Computed values

compound & case & method & remark & ³¹P A-tensor principal component of least magnitude [MHz] & median-magnitude eigenvalue of A(³¹P) [MHz] & ³¹P A-tensor principal component of greatest magnitude [MHz] \\
\hline
Ge & P–vacancy pair (E center) (V$_{\mathrm{Ge}}$–P$_{\mathrm{Ge}}$), at the measured lattice, charge 0, spin 1/2, about Cs symmetry, nucleus: P with 3 Ge at 2.38 Å, part of the defect, 3.75 Å from the atom with the most spin & HSE06 & probably depends on the cell's size; sensitive to the k-mesh; rough, as it's sensitive to the k-mesh; the isotropic part lacks core polarization & 1.27 & 1.48 & 2.56 \\
GaP & Pt on the Ga site (Pt$_{\mathrm{Ga}}$), charge -2, spin 1/2, about Cs symmetry, nucleus: P with 4 Ga at 2.35 to 2.38 Å, 5.88 Å from the atom with the most spin & HSE06 & the isotropic part lacks core polarization & 33.8 & 34.4 & 46.8 \\